Simulation summary

Formula, Space group, Theory, ΔH_mix relative to HfGeO4 (I-4m2) and HfSiO4 (I-4m2) [meV atom⁻¹]
Hf2SiGeO8, C222, GGA-PBE, 3.373